{"formula": "rocksalt barium monosulfide", "sg": "Fm3̄m", "case": "+2% biaxial strain in the (001) plane", "xc": "GW (G0W0 from PBE)", "calculated VBM–CBM gap [eV]": 3.51, "observed": "unstrained BaS (Fm-3m): band gap 3.78 eV"}